Formula	Functional	Base-10 logarithm of the per-site forward rate constant in s⁻¹ at 200 °C and unit coverages	Base-10 logarithm of the per-site forward rate constant in s⁻¹ at 300 °C and unit coverages	Base-10 logarithm of the per-site forward rate constant in s⁻¹ at 400 °C and unit coverages	log10 of the reverse rate constant in s⁻¹ at 300 °C, per site at unit coverages
surface reaction CH2C(O)CHC(CH2)O(ads) + O(ads) → CH2C(O)CHC(CH)O(ads) + OH(ads) on Ru(0001)	harmonic transition-state theory on RPBE//rev-vdW-DF2	-6.3	-2.9	-0.5	7.0